Simulation summary

crystal & space group & theory & remark & highest zone-center phonon [cm⁻¹] \\
\hline
BaPtPb$_{3}$ & I4mm & PBEsol & without LO-TO splitting & 140 \\
WMn$_{4}$Al & F$\bar{4}$3m & PBEsol & without LO-TO splitting & 405 \\